Calculated properties

| crystal | space group | case | theory | remark | result |
|---|---|---|---|---|---|
| zinc-blende GeSi | F$\bar{4}$3m, cubic | Ba$_{\mathrm{Si}}$ center | HSE06 | not converged with the cell's size; a charge may not be stable; unreliable, as a larger cell changes the relaxation energy greatly | mean phonon energy (hole capture at charge -1) 20 meV |
| amorphous mixed oxide of indium, gallium and zinc in the atomic proportions 2:1:3 | - | In atom (bonded to 5 O; 3.56 Å from the defect) at an O vacancy holding two H (charge +2; as one H on metal and a hydroxyl; the missing O was bonded to 1 In and 3 Zn; nearest metals Zn at 1.7 Å, Zn at 2.2 Å, Zn at 2.2 Å, In at 2.5 Å and Zn at 3.0 Å) | LAK on r²SCAN geometries | such values missed their lab check, which had only other elements; a learned potential made the glass | quadrupole coupling C_Q of ¹¹⁵In 177 MHz |
| aqueous Si(OH)$_{3}$-CH$_{2}$SiH$_{3}$ + H$_{3}$O⁺ acid hydrolysis reaction (Si–C cleavage, cluster model of SiC or SiCO) | - | explicit solvation by 6 extra waters, 1 molar etchant, direct channel, not via an adduct | B3LYP-D4/C-PCM | this method missed its lab check; probably too high, as the hydronium must stay beside the bond | Gibbs energy rise at 25 °C (between the two points that set ωB97M-V's barrier) 151.4 kJ/mol |
| β-phase Si$_{3}$N$_{4}$ (0001) surface with areal densities of 6.0 NH$_{2}$/nm² and 6.0 NH/nm² | - | cell's unreacted N-H bonds (22, held in place) around the step N-H* + SiMe3Cl → N-SiMe2Cl* + CH4, cell covering 1.5 square nanometres | PBEsol Born charges | not checked against measurements; rough, from few k-points | summed infrared intensity of their stretches (before the step, field normal to the surface) 230 km/mol |